Crystal & Symmetry & Case & Theory & Remark & Result \\
\hline
Zr$_2$PdAl$_2$(100) & P4/mbm, no. 127 & film thickness 9.7 Å & HSE06 & doubtful: it includes the strain energy of another functional's geometry & specific surface energy 2.02 J/m^2 \\
TaMn$_3$ & P3m1, no. 156 & Pb incorporated on the Ta sublattice (next to 13 Mn and 3 Ta), 1-in-9 replacement & PBEsol & not the ground state; doubtful & unit cell dimension a 4.698 Å; cell parameter along the c axis 7.772 Å; mean dopant-site bond length (CN = 16) 2.832 Å; change in cell volume per atom 0.667 % \\
SrSO$_2$ & Aea2, no. 41 & - & PBEsol & - & ⟨ε$_∞$⟩ 4.069; orientationally averaged refractive index in the long-wavelength limit 2.017 \\
In$_3$Al$_2$N$_2$P$_3$ & Imm2, no. 44 & - & PBEsol & - & computed E$_g$ 0.30 eV \\
CoPtNi$_2$(110) & P4mm, no. 99 & film thickness 5.5 Å & HSE06 & - & computed E$_g$ 0.00 eV \\
SrRh$_6$SbAs$_3$ & P$\bar{6}$m2, no. 187 & neutral Rh vacancy (11-fold site), 33 atoms per supercell, pure elements as reference & PBEsol & - & E$_f$ 0.99 eV \\
2H-NbSe2 & P63/mmc & V substituting for Nb, 1 in 8 & LDA & - & density of electronic states g(E) within roughly 0.4 eV on either side of the Fermi level 0.712 states/eV per atom; spin polarization ratio near the Fermi energy -0.73 %; net spin magnetic moment per cell 2.115 Bohr magnetons; maximum spin magnetic moment on a single atom 1.314 Bohr magnetons \\
ullmannite-type IrSbSe & P213 & Fe substituting for Ir, 1 in 8 & r2SCAN & - & unit cell dimension a 6.219 Å; mean dopant-site bond length (CN = 6) 2.552 Å; change in cell volume per atom -0.544 % \\
Ba$_5$CaAs$_6$ & Amm2, no. 38 & - & PBEsol & - & formation enthalpy -1.07 eV atom⁻¹ \\
rutile GeO2 & P42/mnm & Au substituting for Ge, 1 in 16 & mTASK & - & net spin magnetic moment per cell 1 Bohr magnetons; maximum spin magnetic moment on a single atom 0.447 Bohr magnetons \\
CaRh$_2$Si$_2$(100) & I4/mmm, no. 139 & film thickness 4.0 Å & SCAN+rVV10 & doubtful & density of electronic states g(E) within roughly 0.2 eV on either side of the Fermi level 0.554 states/eV per atom \\
HfPtCuIn & F-43m & - & PET-OMat-S (machine-learned potential) & - & K$_0$ 146 GPa \\
BaZnOS(11$\bar{2}$0) & P3m1, no. 156 & film thickness 4.0 Å & PBEsol & - & CBM depth below vacuum 1.65 eV \\
Fe$_2$Si & P$\bar{3}$m1, no. 164 & Sb incorporated on the Si sublattice, 1-in-12 replacement & BEEF-vdW & doubtful: it includes the strain energy of another functional's geometry & energy of substitution 2.50 eV \\
CoPt$_4$Ni$_4$ & I4/mmm, no. 139 & Ag incorporated on the Ni sublattice, 1-in-12 replacement & PBEsol & - & density of electronic states g(E) within roughly 0.4 eV on either side of the Fermi level 1.370 states/eV per atom; spin polarization ratio near the Fermi energy -50.67 %; net spin magnetic moment per cell 18.18 Bohr magnetons; maximum spin magnetic moment on a single atom 1.882 Bohr magnetons \\
Ag2HgGeSe2Te2 & C2 & - & GW (G0W0@HSE06) & - & computed maximum bandgap in the neighbourhood of the Fermi energy 0.433 eV; computed highest occupied to lowest unoccupied eigenvalue gap 0.433 eV \\
Si$_5$C & P2/m, no. 10 & Sb incorporated on the Si sublattice (site 3 of 5), 1-in-20 replacement & HSE06 & - & density of electronic states g(E) within roughly 0.4 eV on either side of the Fermi level 0.073 states/eV per atom \\
MnSn2 & I4/mcm & Nb substituting for Mn, 1 in 8 & HSE06 & - & density of electronic states g(E) within roughly 0.4 eV on either side of the Fermi level 0.426 states/eV per atom; spin polarization ratio near the Fermi energy -19.01 %; net spin magnetic moment per cell 25.15 Bohr magnetons; maximum spin magnetic moment on a single atom 4.111 Bohr magnetons \\
Sb$_8$Se$_3$ & C2/m, no. 12 & neutral Sb vacancy (site 3 of 4), 44 atoms per supercell & LDA & - & density of electronic states g(E) within roughly 0.4 eV on either side of the Fermi level 0.251 states/eV per atom \\
FeRh$_2$Se$_4$ & P$\bar{1}$, no. 2 & Cu incorporated on the Fe sublattice, 1-in-4 replacement & PET-OMat-S (machine-learned potential) & - & energy of substitution -0.11 eV \\
ordered ZnS$_{0.25}$Te$_{0.75}$ & P1, no. 1 & neutral Te vacancy (site 2 of 3), 32 atoms per supercell, pure elements as reference & PBEsol+D3(BJ) & doubtful: it includes the strain energy of another functional's geometry & E$_f$ 3.40 eV \\
Ba$_3$P$_2$S$_8$ & P$\bar{3}$m1, no. 164 & - & PBEsol & - & volume 24.8 Å³/atom \\
CaLa$_2$Zn & P4mm, no. 99 & - & r2SCAN & - & density of electronic states g(E) within roughly 0.4 eV on either side of the Fermi level 1.128 states/eV per atom \\
SiO$_2$ & Ibam, no. 72 & vanadium incorporated on the Si sublattice (site 2 of 2), 1-in-12 replacement & PBEsol & - & net spin magnetic moment per cell 1 Bohr magnetons; maximum spin magnetic moment on a single atom 0.750 Bohr magnetons \\
CaZnSO & Pmm2, no. 25 & - & WC & - & formation enthalpy -1.62 eV atom⁻¹ \\
ordered HgS$_{0.5}$Te$_{0.5}$ & I$\bar{4}$2d, no. 122 & I incorporated on the S sublattice, 1-in-8 replacement & AM05 & doubtful: it includes the strain energy of another functional's geometry & energy of substitution -0.01 eV \\
Y$_2$IrNi & Fm$\bar{3}$m, no. 225 & Zr incorporated on the Y sublattice, 1-in-16 replacement & r²SCAN+rVV10+SOC & doubtful: it includes the strain energy of another functional's geometry & energy of substitution -0.07 eV \\
Mg$_2$Y$_3$Au$_3$In(010) & Amm2, no. 38 & film thickness 13.0 Å & TASK & - & density of electronic states g(E) within roughly 0.2 eV on either side of the Fermi level 0.763 states/eV per atom \\
BaCaZnS$_3$ & Cmcm, no. 63 & - & HSE06 & - & computed maximum bandgap in the neighbourhood of the Fermi energy 3.155 eV; computed highest occupied to lowest unoccupied eigenvalue gap 3.155 eV \\
Ni$_4$Au$_2$Si$_7$(001) & C2/m, no. 12 & film thickness 7.5 Å & r2SCAN & - & density of electronic states g(E) within roughly 0.2 eV on either side of the Fermi level 0.461 states/eV per atom \\
BaSi2-type SrGe$_2$ & - & Ca incorporated on the Sr sublattice (9-fold site), 1-in-8 replacement & TM & doubtful: it includes the strain energy of another functional's geometry & energy of substitution 0.14 eV \\
C15 ZrCo$_2$ & - & Hf incorporated on the Zr sublattice, 1-in-8 replacement & TM & doubtful: it includes the strain energy of another functional's geometry & energy of substitution -0.16 eV \\